Simulation summary

Calculations on Au3 Ga1 Se2 Te2 (space group Cm) (superlattice period 2 + 2) with HSE06 yield a calculated band-gap energy of 0.0 eV.
Calculations on ordered Ti2Al0.5Ga0.5O (space group P-6m2) (superlattice period 1 + 1) with r2SCAN+D3(BJ) yield a calculated band-gap energy of 0.0 eV.
With PBEsol+DMFT, we obtain for C2 Fe3 Ni3 (space group P321) (superlattice period 1 + 1) a calculated band-gap energy of 0.0 eV.
With PBEsol, we obtain for MgGeSbAs (space group P-4) (2 + 2 superlattice) a calculated band-gap energy of 0.4 eV.
Calculations on a sheet of BSe with HSE06+D3 yield a calculated band-gap energy of 3.5 eV.
With r2SCAN+rVV10, we obtain for Co1 Pt2 W1 (space group Ama2) a calculated band-gap energy of 0.0 eV.
Calculations on Mn1 O4 W1 (space group Cmcm) with r2SCAN0 (remark: not the ground state) yield a calculated band-gap energy of 4.9 eV.
With LDA, we obtain for IrSnSe (space group P21/c) a calculated band-gap energy of 0.5 eV.
Calculations on Br1 Ge1 I1 (space group P3m1) (superlattice period 3 + 3) with r2SCAN50 yield a calculated band-gap energy of 4.1 eV.
Calculations on ordered Zn0.5Cd0.5S (space group P4/mmm) (superlattice period 1 + 1) with PBEsol+SOC yield a calculated band-gap energy of 0.0 eV.
Calculations on ordered YSi0.5Ge0.5 (space group C2/m) (superlattice period 2 + 2) with PBEsol yield a calculated band-gap energy of 0.0 eV.
Calculations on ordered ZrTe0.5Se0.5S (space group P2/m) (superlattice period 2 + 2) with rev-vdW-DF2 yield a calculated band-gap energy of 0.0 eV.
With HSE06, we obtain for Ca2 Cd1 Ga6 Li1 (space group P-4m2) (superlattice period 2 + 2) a calculated band-gap energy of 0.0 eV.
With HSE06, we obtain for ordered Hf0.5Zr0.5CuGa (space group P-3m1) (superlattice period 1 + 1) a calculated band-gap energy of 0.0 eV.
Calculations on Ga1 Ti1 Zn1 (space group P63/mmc) with r2SCAN+D3(BJ)-ATM yield a calculated band-gap energy of 0.0 eV.
With HSE06, we obtain for Y2CrFeIn (space group Pmma) (2 + 2 superlattice) a calculated band-gap energy of 0.0 eV.
Calculations on CdCN2 (cadmium cyanamide) (space group R-3m) with HSE03 yield a calculated band-gap energy of 3.4 eV.
Calculations on Mo2 Nb3 Ta1 Ti1 (space group R3m) (superlattice period 1 + 1) with WC yield a calculated band-gap energy of 0.0 eV.
With HSE06, we obtain for Ag1 Au1 In6 La2 (space group P4mm) (superlattice period 1 + 1) a calculated band-gap energy of 0.0 eV.
With DD-RSH-CAM, we obtain for Cs2BiSbTe4 (space group Pm) (1 + 1 superlattice) a calculated band-gap energy of 1.2 eV.
Calculations on Al1 Ga1 Te3 (space group Imm2) (superlattice period 1 + 1) with PBE0 yield a calculated band-gap energy of 2.4 eV.
With HSE06, we obtain for ordered ScFeSi0.75Ge0.25 (space group Pm) a calculated band-gap energy of 0.0 eV.
Calculations on InSn (space group P4/nmm) (2 + 2 superlattice) with HSE12s yield a calculated band-gap energy of 0.0 eV. As measured, InSn (phase not stated) has a band gap of 0 eV (a metal, no gap).
Calculations on tetragonal barium peroxide with PBEsol+D3(BJ) yield a calculated band-gap energy of 1.9 eV.